## D024 TiPd3 (No. 194), Mn-on-Ti substitution (site 2 of 2), 1 of 12 replaced
PBEsol results
D(E) averaged from about 0.4 eV below to about 0.4 eV above E_F: 0.303 states/eV per atom
spin polarization near E_F: 7.02 %
total spin magnetic moment of the cell: 4.959 Bohr magnetons
max. atomic spin moment m_s: 4.133 Bohr magnetons

## calcium tungsten oxide CaWO4 (No. 13), Ag-on-Ca substitution, 1 of 4 replaced
DD-RSH-CAM results
remark: doubtful
calculated maximum bandgap in the neighbourhood of the Fermi energy: 3.188 eV

## TaNbSn intermetallic (No. 107), (100) face, 12.3 Å thick
r2SCAN results
surface energy: 2.2 J m⁻²

## titanium manganese gallium carbide TiMnGaC (No. 186)
PBEsol results
enthalpy of formation: -0.5 eV per atom

## Ag2Cu intermetallic (No. 129)
PET-MAD-S 1.6 (machine-learned potential) results
enthalpy of formation: 0.1 eV per atom

## RuFe2Al3 (P4/mmm), neutral Fe-on-Ru antisite, 24-atom cell, from the pure elements
SevenNet-l3i5 (machine-learned potential) results
remark: doubtful: it relaxed to a cell whose proportions differ from the given one's by over 8%
formation enthalpy: 0.7 eV

## L10 VRh, W-on-vanadium substitution, 1 of 16 replaced
HSE06 results
substitution energy: 0.5 eV

## BaPdInGa (R3m)
SevenNet-l3i5 (machine-learned potential) results
elastic stiffness constant C44: 14.68 GPa
VRH Poisson's ratio: 0.341
longitudinal wave speed c_L in a polycrystal: 3.288 km/s
v_t (polycrystal): 1.616 km/s
Debye temperature from elastic wave velocities: 178.7 K

## indium gallium aluminum arsenide InGa3Al8As12 (No. 8)
r2SCAN results
average nearest-neighbor distance around In (CN = 4): 2.610 Å
average nearest-neighbor distance around Ga (CN = 4): 2.465 Å

## tantalum niobium oxide TaNbO5 (No. 5), N-on-O substitution (site 2 of 6), x_N = 10%
LDA results
total spin magnetic moment of the cell: 1 Bohr magnetons
max. atomic spin moment m_s: 0.252 Bohr magnetons

## tetragonal GeO2, Pb-on-Ge substitution, 1 of 8 replaced
PET-OMat-S (machine-learned potential) results
substitution energy: 3.6 eV

## ScAgTe2O8 (Cmmm), (010) surface, 10.7 Å film
HLE16 results
ionization energy: 8.0 eV

## rock-salt NbC, N-on-C substitution, 1 of 27 replaced
HSE06 results
D(E) averaged from about 0.4 eV below to about 0.4 eV above E_F: 0.289 states/eV per atom

## In3GaP3As (Amm2)
DD-r2SCANH results
calculated maximum bandgap in the neighbourhood of the Fermi energy: 1.292 eV
calculated highest occupied to lowest unoccupied eigenvalue gap: 1.292 eV

## silver copper oxide AgCuO2 (No. 14), (010) face, 4.9 Å thick
PBEsol results
workfunction: 5.3 eV

## TaNbPd intermetallic (No. 129), neutral Ta vacancy defect, vs. pure elements, 24 atoms/cell
r2SCAN+SOC results
remark: doubtful: it includes the strain energy of another functional's geometry
formation enthalpy: 3.1 eV